Calculated properties

amorphous SiO2 after drying, with exposed, strained Si and a free OH coverage of 1.4 per nm², reaction O-H* + HfCl4 → O-HfCl3* + HCl at a full inhibitor layer of (dimethylamino)trimethylsilane (bound by SiMe3(NMe2) → SiC3H9* + C2H6N*; 0.7 per nm²), 1.45 nm² cell
functional: r²SCAN+rVV10
remark: not checked against measurements; one patch of a glass that a learned potential made; the slab has a lower form
transition-state energy (relative to the separated reactants): -0.31 eV
activation barrier (from the adsorbed state): 0.66 eV
shift of the transition-state energy by the inhibitor (inhibited less uninhibited surface, each at its best site): 0.01 eV
reaction energy (from the separated reactants to the adsorbed products): -0.66 eV
reaction energy (from the separated reactants to the separated products): -0.37 eV

amorphous HfO2 film surface with an areal OH density of 6.7/nm², reaction O-H* + SiMe2(C2H4CF3)(NMe2) → O-SiMe2(C2H4CF3)* + HNMe2 (SiMe2(C2H4CF3)(NMe2) = (dimethylamino)dimethyl(3,3,3-trifluoropropyl)silane), 1.19 nm² cell, gas at 10 Pa
functional: transition-state theory on optB88-vdW//r²SCAN+rVV10
remark: r2SCAN+rVV10 missed its lab check on sticking probabilities; a higher saddle may lie on the way; an upper limit; one patch of a glass that a learned potential made
log10 of the net rate per site in s⁻¹, ignoring competing reactions (150 °C): 0.7
log10 of the net rate per site in s⁻¹, ignoring competing reactions (250 °C): -0.1
log10 of the net rate per site in s⁻¹, ignoring competing reactions (350 °C): -0.7
log10 of the net rate per site in s⁻¹, ignoring competing reactions (450 °C): -1.1

bare copper(111), reaction AlH3(NMe3) → AlH2(NMe3)* + H* (AlH3(NMe3) = trihydrido(trimethylamine)aluminium) at a full inhibitor layer of aniline (bound by aniline → C6H6N* + ½ H2; 5.4 per nm²), 1.48 nm² cell
functional: r²SCAN+rVV10
remark: not checked against measurements; a lower path may exist; from a constrained structure, not a true saddle
transition-state energy (relative to the separated reactants): 3.65 eV
activation barrier (from the adsorbed state): 3.94 eV

bare molybdenum(110), reaction [O]* + Mo(cht)(CO)3 → [O]Mo(cht)(CO)2* + CO (Mo(cht)(CO)3 = tricarbonyl(cycloheptatriene)molybdenum) at a full inhibitor layer of acetic acid (bound by AcOH → C2H3O* + O* + ½ H2; 3.9 per nm²), 1.54 nm² cell, gas at 10 Pa
functional: transition-state theory on optB88-vdW//r²SCAN+rVV10
remark: not checked against measurements; a spectator ligand has slipped on or left its metal; from a constrained structure, not a true saddle; with estimated vibrations
log10 of the net rate per site in s⁻¹, ignoring competing reactions (150 °C): -9.2
log10 of the net rate per site in s⁻¹, ignoring competing reactions (250 °C): -8.0
log10 of the net rate per site in s⁻¹, ignoring competing reactions (350 °C): -7.4

bare TiN(100), reaction Ru(EtCp)2 → C14H17Ru* + H* (by C-H scission, on the surface's metal atoms; Ru(EtCp)2 = bis(ethylcyclopentadienyl)ruthenium) at a full inhibitor layer of (dimethylamino)dimethyl(octyl)silane (bound by SiMe2(nOct)(NMe2) → SiC12H28N* + ½ H2; 1.1 per nm²), 1.78 nm² cell, gas at 10 Pa
functional: transition-state theory on r²SCAN+rVV10
remark: not checked against measurements; assumes that the H is carried off; its electronic state is in doubt; with estimated vibrations
log10 of the net rate per site in s⁻¹, ignoring competing reactions (150 °C): -12.9
log10 of the net rate per site in s⁻¹, ignoring competing reactions (250 °C): -10.6
log10 of the net rate per site in s⁻¹, ignoring competing reactions (350 °C): -9.0

bare tungsten(110), reaction WF6 → WF5* + F*, 1.13 nm² cell, gas at 10 Pa
functional: transition-state theory on optB88-vdW//r²SCAN+rVV10
remark: r2SCAN+rVV10 missed its lab check on sticking probabilities; a lower, reacted state exists
Arrhenius activation energy of the reaction from the adsorbed state (250 °C): 0.09 eV
log10 of the rate constant of the reaction from the adsorbed state in s⁻¹ (250 °C): 11.4
log10 of the reverse rate constant in s⁻¹ (250 °C): -1.6
log10 of the reaction probability per collision (250 °C): 0.0

H-covered Ru(0001) (1 ML, fcc sites), MoOCl4 adsorbed, 1.01 nm² cell
functional: transition-state theory on rev-vdW-DF2//r²SCAN+rVV10
remark: not checked against measurements; another reaction may be faster; crowded by its periodic images; the adsorbed molecule is an ion
Arrhenius activation energy of molecular desorption (250 °C): 0.68 eV
log10 of the rate constant of molecular desorption in s⁻¹ (150 °C): 8.2
log10 of the rate constant of molecular desorption in s⁻¹ (250 °C): 9.8
log10 of the rate constant of molecular desorption in s⁻¹ (350 °C): 10.8
log10 of the rate constant of molecular desorption in s⁻¹ (450 °C): 11.6